{"compound": "Cu2HgGeSe3Te", "space_group": "Cm", "method": "r2SCAN", "volume [Å³/atom]": 24.6}
{"compound": "Ni2Au3CuSn6", "space_group": "No. 162", "system": "under biaxial strain of -0.5% in the (0001) plane", "method": "MACE-MPA-0 (machine-learned potential)", "volume [Å³/atom]": 20.6}
{"compound": "Ag2CdSnS4", "space_group": "No. 40", "method": "SevenNet-l3i5 (machine-learned potential)", "volume [Å³/atom]": 25.4}
{"compound": "ordered PbZnS0.5Se1.5", "space_group": "No. 160", "method": "PET-OMAD-S (machine-learned potential)", "volume [Å³/atom]": 27.6}
{"compound": "Na2CdPbO4", "space_group": "No. 10", "method": "MACE-MPA-0 (machine-learned potential)", "volume [Å³/atom]": 13.8}
{"compound": "TiRhCoIn", "space_group": "I-4m2", "method": "PET-OMat-S (machine-learned potential)", "volume [Å³/atom]": 15.1}
{"compound": "CoNiSi", "space_group": "No. 62", "method": "PBEsol", "volume [Å³/atom]": 10.4}
{"compound": "ZnAl2SnN4", "space_group": "No. 6", "system": "under biaxial strain of +1% in the (001) plane", "method": "PET-MAD-S 1.6 (machine-learned potential)", "volume [Å³/atom]": 12.1}